α-ThSi2-type LaGe2 was studied in MN15-L, where its theoretical electronic band gap equals 0.00 eV. Experimentally, it has a band gap of 0 eV (ThSi2 type (tI12), a metal, no gap).